{"formula": "ScTiAg4", "sg": "P4/mmm", "case": "on the lattice of ScTiCu4", "xc": "DFT-PBEsol", "density of states within about 0.2 eV of the Fermi level [states/eV per atom]": 0.383, "spin polarisation near the Fermi level [%]": 14.72, "largest spin moment on one atom [μB]": 0.275}
{"formula": "MoPd₄", "sg": "#87", "case": "+1% (001) biaxial strain", "xc": "DFT (r2SCAN)", "density of states within about 0.2 eV of the Fermi level [states/eV per atom]": 0.787, "energy relative to the unstrained cell [meV/atom]": 1.961, "mean in-plane stress, positive in tension [GPa]": 2.138}